First-principles data

B3LYP-D4/C-PCM with no outer waters run on [Sc(C2H6O7P2)(H2O)5]+ in aqueous media, capped trigonal prismatic, singlet, ligand bound by 2 phosphoryl O, protonated at alcohol O and phosphoryl O ×2; ligand, in any protonation state: 1-hydroxyethane-1,1-diphosphonate finished: shortest bond length from Sc to the ligand's phosphoryl O = 2.039 Å, longest bond length from Sc to the ligand's phosphoryl O = 2.113 Å, shortest Sc–OH2 bond length = 2.203 angstrom, greatest scandium–oxygen bond length to an aqua ligand = 2.275 angstrom